First-principles data

According to r2SCAN molecular dynamics, the recoil ejection of SiBr3 from the surface of initially bare Si(100), with buckled dimers (p(2×2)), then modified (added Br: 10.2 per nm²) (kick along the outward normal to the group SiBr3 as a whole, which has 1 Si-Si bond to the surface and whose Si lies 1.15 Å below the highest atom, 1.18 nm² cell at 0 K, one trajectory after a recoil of 2.69 eV) has a pull-back force on SiBr$_{3}$ at 39.58 fs of 1.62 eV/Å, a pull-back force on SiBr$_{3}$ at 83.3 fs of 1.82 eV/Å and a pull-back force on SiBr$_{3}$ at 150.87 fs of 1.33 eV/Å.